Calculations on PbSi4C5 (space group R3m) (under biaxial strain of -2.4% in the (0001) plane) with PBE yield a lowest zone-centre optic mode frequency (negative when imaginary) of 73.54 cm^-1.
Calculations on TiWNi2 (space group P4/mmm) with MACE-MPA-0 (machine-learned potential) yield a lowest zone-centre optic mode frequency (negative when imaginary) of 87.29 cm^-1.
With PET-OMAD-S (machine-learned potential), we obtain for In2Al2AsSb3 (space group Pmm2) a lowest zone-centre optic mode frequency (negative when imaginary) of 40.15 cm^-1.
Calculations on hcp Os with r2SCAN yield a lowest zone-centre optic mode frequency (negative when imaginary) of 168.3 cm^-1.
Calculations on Ga2PAs (space group R3m) (on the lattice of In2PAs) with PBEsol yield a lowest zone-centre optic mode frequency (negative when imaginary) of 57.00 cm^-1.
With PET-OMat-S (machine-learned potential), we obtain for RbLaS2 (space group R-3m) (+2% biaxial strain in (0001), no Poisson relaxation) a lowest zone-centre optic mode frequency (negative when imaginary) of 57.47 cm^-1.
Calculations on Tl3I2Br (space group P-6m2) with MACE-MPA-0 (machine-learned potential) yield a lowest zone-centre optic mode frequency (negative when imaginary) of 17.66 cm^-1.
With PET-OMat-S (machine-learned potential), we obtain for CoPdSi4 (space group P4/mmm) a lowest zone-centre optic mode frequency (negative when imaginary) of 127.9 cm^-1.
With PET-OMAD-S (machine-learned potential), we obtain for Ta3VS10 (space group Amm2) a lowest zone-centre optic mode frequency (negative when imaginary) of -53.74 cm^-1.
With PBE, we obtain for AlSn (space group P-6m2) (-1.5% uniaxial strain along [0001]) a lowest zone-centre optic mode frequency (negative when imaginary) of 117.6 cm^-1.
Calculations on alpha-WC (under biaxial strain of -3% in the (0001) plane) with PET-OMat-S (machine-learned potential) yield a lowest zone-centre optic mode frequency (negative when imaginary) of 607.4 cm^-1.
With RPBE, we obtain for BaIn2P2 (space group P63/mmc) a lowest zone-centre optic mode frequency (negative when imaginary) of 29.54 cm^-1.